Simulation summary

When MgNa2SiO4 (Pc) is calculated with r²SCAN, the shear modulus is 37.9 GPa, the Young's modulus is 98.2 GPa, the Poisson ratio is 0.30, the density is 2.68 g/cm³, the hydrostatic bulk modulus is 78.9 GPa and the universal anisotropy index is 0.69.
We ran r²SCAN+U on NiZnMg14O16 (Pmmm) and found that its elastic constant (C44) is 147 GPa, its elastic constant (C55) is 148 GPa and its elastic constant (C66) is 147 GPa.
We ran r²SCAN on CuSnF6 (P-1) and found that its energy above hull is 0.0 meV/atom, its cohesive energy is 3.93 eV/atom, its density is 4.68 g/cm³ and its formation energy with spin-orbit coupling is -2.373 eV/atom.
We ran r²SCAN+U on UCa2K3O6 (C2/m) and found that its energy above hull is 0.0 meV/atom and its density is 4.56 g/cm³.
When Ga3Pt4ZrLa2 (P-4m2) is calculated with r²SCAN, the electrons per atom (filled shells, Pt 5d) is 8.9, the band centre from the Fermi level (filled shells, Pt 5d) is -3.78 eV, the electrons per atom (filled shells, Ga 4s) is 1.2, the band centre from the Fermi level (filled shells, Ga 4s) is -6.98 eV, the electrons per atom (filled shells, Ga 4p) is 2.2 and the band centre from the Fermi level (filled shells, Ga 4p) is -3.14 eV.
We ran r²SCAN+rVV10 on NpO3F2 (C2/m) and found that its formation energy is -2.51 eV per atom.
When CsLiPuTe3 (Cmcm) is calculated with r²SCAN+rVV10, the hole mass (along c) is 0.87 m_e and the hole mass (along a) is 3.3 m_e.
We ran r²SCAN+rVV10 on C28H34N8O8S2 (P-1) and found that its calculated band gap is 2.23 eV.
When Ga3PdNi4La2 (P-4m2) is calculated with r²SCAN (remark: metallic, and in good metals electrons carry most of the heat), the bulk over shear modulus is 4.46, the longitudinal sound speed is 4.24 km/s, the transverse sound speed is 1.76 km/s, the mean sound speed is 1.99 km/s, the Debye temperature is 229 K and the minimum lattice thermal conductivity is 0.65 W/(m K).
When Ca8Sr3Ba3 (C2/m) is calculated with r²SCAN, the electrons per atom (filled shells, Ba 5p) is 6.0 and the band centre from the valence band top (filled shells, Ba 5p) is -14.54 eV.
When Tl3SO4F (P-43m) is calculated with r²SCAN, the field gradient Vzz (Tl) is -4.28 ×10²¹ V/m², the field gradient's asymmetry (Tl) is 0.00, the field gradient Vzz (S) is 0.00 ×10²¹ V/m², the field gradient Vzz (O) is 13.3 ×10²¹ V/m², the field gradient's asymmetry (O) is 0.00 and the quadrupole coupling size (O) is 8.25 MHz.
When C12H14I2N2O8 (P-1) is calculated with HSE06, the calculated least direct gap is 4.68 eV, the calculated band gap with spin-orbit coupling is 4.63 eV and the calculated least direct gap with spin-orbit coupling is 4.68 eV.
When Mn4CaP12 (Im-3) is calculated with r²SCAN, the volume is 14.8 Å³ per atom.
When AlI3O9 (P6_3) is calculated with r²SCAN, the elastic constant (C11) is 92.2 GPa, the elastic constant (C12) is 20.4 GPa, the elastic constant (C13) is 31.0 GPa, the elastic constant (C33) is 38.5 GPa and the elastic constant (C44) is 27.5 GPa.
We ran HSE06 on CuNaF5 (C2/c) and found that its sizes of the largest moments within atomic spheres (Cu) is 0.59 μB.
We ran r²SCAN on Zn2In2Ga (P4/mbm) and found that its electrons per atom (filled shells, Ga 4s) is 1.5, its band centre from the Fermi level (filled shells, Ga 4s) is -5.61 eV, its electrons per atom (filled shells, Ga 4p) is 2.3 and its band centre from the Fermi level (filled shells, Ga 4p) is -3.48 eV.